DFT results

1. Ag2MgGeTe4 [Pc]: strained cells' levels (r²SCAN, without spin-orbit coupling) deformation potential E_def of the valence band 1.8 eV